DFT results

crystal	space group	case	method	volumetric change [%]
monoclinic Ba2AuIn3	Cm	pressure: 8 GPa	r²SCAN	-14.86